Simulation summary

formula  case  theory  remark  non-specularity 1 − p of electron scattering (0 if specular)  surface-scattering contribution to the resistivity–thickness product per surface, thick-film limit [μΩ cm nm]  diffuse electron scattering cross section per defect [Å²]  rise in ρd above the clean-surface value, normalised to one defect per nm² [μΩ cm nm]
N-adsorbed fcc Ir(111), 1 N atom per simulation cell  simulation cell covering 102 Å² of surface  PBEsol + Boltzmann transport  the same calculation in r2SCAN missed its lab check  0.715  4.20  18.4  1.08